crystal; system; method; Hirshfeld charge on the Pt atom [e]; Hirshfeld spin population on the Pt atom
gaseous Pt(CO)2(thf)⁻; doublet, in loosely held pieces, anion of: dicarbonyl(tetrahydrofuran)platinum; ωB97X-D3(BJ); -0.20; 0.14